Calculations on the O atom (of those within 4 Å) whose 1s level changes most at an O vacancy (charge 0) in amorphous phase of In-Ga-Zn-O with 3:2:1 cation stoichiometry with LAK with a full core hole on r2SCAN geometries (remark: such values missed their lab check; a learned potential made the glass; some sites may ionize in a larger cell; some sites aren't minima in HSE06; some sites include a lasting rearrangement of the glass) yield an O K-edge XAS onset shift vs. the same atom without the defect (mean of the 7 sites with 2 In and 1 Ga nearest neighbors) of -0.25 eV, a mean change in the O K-edge absorption threshold of each atom on introducing the defect, over the 3 O atoms bonded to 3 In of -0.58 eV, a mean change in the O K-edge absorption threshold of each atom on introducing the defect, over the 7 O atoms bonded to 1 In, 1 Ga and 1 Zn of -0.19 eV, an average shift in the center of gravity of the O K-edge absorption spectrum relative to the same atom without the defect (32 sites) of 0.00 eV, a change in centroid energy of an atom's O K-edge absorption on introducing the defect, lowest of 32 sites of -0.39 eV and a first-moment (centroid) shift ΔE of the O K-edge absorption versus the same atom in the defect-free host, highest of 32 sites of 0.90 eV. Calculations on an O atom (neighbours Ga at 1.83 Å (which has 4 O), Ga at 1.89 Å (4 O), Ga at 1.92 Å (4 O); 2.22 Å from the defect) at an O vacancy (charge +2; the missing O was bonded to 3 Ga; nearest metals Ga at 2.0 Å, Ga at 2.1 Å, Ga at 2.2 Å, Ga at 2.9 Å and Ga at 3.5 Å) in amorphous phase of In-Ga-Zn-O with 1:4:1 cation stoichiometry with r2SCAN with a full core hole (remark: such values missed their lab check; a learned potential made the glass; includes a lasting rearrangement of the glass) yield an O K-edge XANES onset shift (same atom, with defect minus without) of 0.10 eV and an O K-edge absorption centroid shift relative to the same atom without the defect of 0.05 eV. With r2SCAN with a full core hole, we obtain for an O atom (neighbours Ga at 1.89 Å (which has 5 O), Ga at 2.07 Å (5 O), In at 2.09 Å (5 O), In at 2.22 Å (6 O); 3.97 Å from the defect) at an O vacancy (charge +2; the missing O was bonded to 2 In and 1 Ga; nearest metals Ga at 2.1 Å, In at 2.4 Å, In at 2.7 Å, Ga at 3.0 Å and Ga at 3.4 Å) in amorphous In-Ga oxide (In:Ga = 1:2) (remark: such values missed their lab check; a learned potential made the glass) an O K-edge XANES onset shift (same atom, with defect minus without) of 0.57 eV and an O K-edge absorption centroid shift relative to the same atom without the defect of 0.47 eV. Calculations on an O atom (neighbours Ga at 1.91 Å (which has 4 O), Ga at 2.12 Å (4 O), In at 2.15 Å (5 O), In at 2.57 Å (6 O); 2.4 Å from the defect) at an O vacancy (charge 0; the missing O was bonded to 2 In and 2 Ga; nearest metals In at 1.9 Å, Ga at 1.9 Å, Ga at 2.4 Å, In at 2.4 Å and In at 3.6 Å) in amorphous phase of In-Ga-Zn-O with 2:3:1 cation stoichiometry with LAK with a full core hole on r2SCAN geometries (remark: such values missed their lab check; a learned potential made the glass) yield an O K-edge XANES onset shift (same atom, with defect minus without) of -0.44 eV and an O K-edge absorption centroid shift relative to the same atom without the defect of -0.44 eV. With r2SCAN with a full core hole, we obtain for an O atom (neighbours Zn at 1.91 Å (which has 4 O), Zn at 1.96 Å (3 O), Zn at 2.03 Å (4 O), In at 2.16 Å (5 O); 2.51 Å from the defect) at an O vacancy (charge 0; the missing O was bonded to 1 In and 3 Zn; nearest metals Zn at 1.7 Å, Zn at 1.7 Å, Zn at 1.7 Å, In at 2.5 Å and In at 3.4 Å) in a-In-Zn-O (cation ratio In:Zn = 1:5) (remark: such values missed their lab check; a learned potential made the glass) an O K-edge XANES onset shift (same atom, with defect minus without) of -0.41 eV and an O K-edge absorption centroid shift relative to the same atom without the defect of -0.16 eV. Calculations on an O atom (neighbours Zn at 1.99 Å (which has 4 O), Zn at 2.09 Å (4 O), In at 2.10 Å (5 O), In at 2.25 Å (6 O); 1.68 Å from the defect) at an O vacancy (charge +2; the missing O was bonded to 2 In and 2 Zn; nearest metals Zn at 1.9 Å, In at 1.9 Å, Zn at 2.0 Å, In at 2.5 Å and Zn at 3.0 Å) in amorphous In-Zn oxide (In:Zn = 1:2) with r2SCAN with a full core hole (remark: such values missed their lab check; a learned potential made the glass) yield an O K-edge XANES onset shift (same atom, with defect minus without) of -0.66 eV and an O K-edge absorption centroid shift relative to the same atom without the defect of -0.21 eV. Calculations on an O atom (neighbours Zn at 2.05 Å (which has 4 O), In at 2.21 Å (5 O), In at 2.22 Å (5 O), In at 2.27 Å (5 O); 1.64 Å from the defect) at an O vacancy (charge +2; the missing O was bonded to 2 In and 1 Zn; nearest metals Zn at 1.9 Å, In at 2.2 Å, In at 2.3 Å, In at 3.2 Å and In at 3.5 Å) in amorphous In-Ga-Zn oxide (In:Ga:Zn = 10:1:1) with r2SCAN with a full core hole (remark: such values missed their lab check; a learned potential made the glass) yield an O K-edge XANES onset shift (same atom, with defect minus without) of 0.11 eV and an O K-edge absorption centroid shift relative to the same atom without the defect of -0.13 eV. With r2SCAN with half a core hole, we obtain for an O atom (neighbours Ga at 1.85 Å (which has 4 O), Ga at 1.89 Å (4 O), Ga at 1.98 Å (5 O), In at 2.49 Å (6 O); 2.43 Å from the defect) at an O vacancy (charge +2; the missing O was bonded to 1 In, 2 Ga and 1 Zn; nearest metals In at 2.0 Å, Ga at 2.3 Å, Zn at 2.4 Å, Ga at 2.4 Å and In at 2.7 Å) in amorphous phase of In-Ga-Zn-O with 1:3:2 cation stoichiometry (remark: such values missed their lab check; a learned potential made the glass; includes a lasting rearrangement of the glass) an O K-edge XANES onset shift (same atom, with defect minus without) of 0.41 eV and an O K-edge absorption centroid shift relative to the same atom without the defect of -0.39 eV.